| Crystal | Space group | System | Functional | Remark | Result |
|---|---|---|---|---|---|
| cubic Sc2RuCo(110) surface | Fm-3m | film thickness 4.4 Å | AM05 | - | vacuum work function 2.86 eV |
| rhombohedral Pt3Se4 | R-3m | P-for-Se substitution (site 2 of 2), 1/16 substitution | HSE06 | doubtful: it includes the strain energy of another functional's geometry | substitution energy E_sub -0.19 eV |
| monoclinic BiBr3 | P21/c | isolated sheet, 2-layer slab | optB88-vdW | - | ionisation energy 7.42 eV |
| cubic Cs2InCrI6 | Fm-3m | - | HSE06 | not the ground state | V/N 44.2 A^3/atom |
| tetragonal TiV3(100) surface | P4/nmm | film thickness 8.9 Å | r2SCAN | - | mean nearest-neighbor separation 2.526 Å; height difference between the highest and lowest nuclei in the film 7.481 Å; smallest interatomic separation 2.394 Å |
| SrIrCuO5 | C2/c | neutral O vacancy (site 2 of 3), 32-atom cell, from the pure elements | PBEsol | doubtful | formation energy E_f 2.03 eV |
| hexagonal Ti6VSb2 | P-62m | neutral Ti vacancy (13-fold site), cell size N_atoms = 27 | r2SCAN | - | average nearest-neighbor outward relaxation at the defect site -0.022 Å; maximum atomic displacement in the host lattice 0.250 Å |
| monoclinic Ba6PtS5(010) surface | C2/m | film thickness 13.4 Å | HSE06 | - | computed smallest direct gap 2.775 eV |